Calculated properties

## tetragonal Mg₂NbRh₄In (No. 123)
r²SCAN results
bulk resistivity at room temperature: 11.4 micro-ohm cm